Calculated properties

Task: estimate the r2SCAN meta-GGA result for the Th8Zn5Ga3Si10(001) surface in Amm2, orthorhombic.
Answer: r2SCAN E_ads(H2, molecular) -0.12 eV

Task: estimate the r2SCAN meta-GGA result for the (111) surface of Sc2GeS4 in Fd-3m.
Answer: r2SCAN E_ads(H2, molecular) -0.24 eV

Task: estimate the r2SCAN meta-GGA result for the Sc4TeSe4(001) surface in I4/m, tetragonal.
Answer: r2SCAN E_ads(H2, molecular) -0.17 eV

Q: What does r2SCAN meta-GGA give for the (101) surface of La2O3 in P42/nmc?
A: The r2SCAN E_ads(H2, molecular) is -0.10 eV.